[r²SCAN] Sr23Ca8MoO32 (space group P4/mmm): magnetization M = 0.00 Bohr magnetons per atom
[r²SCAN+rVV10] YAuTe2 (space group Cm): magnetization M = 0.00 Bohr magnetons per atom
[r²SCAN] TaSn2 (space group Fddd): magnetization M = 0.00 Bohr magnetons per atom
[r²SCAN] MoPd2 (space group Immm): magnetization M = 0.00 Bohr magnetons per atom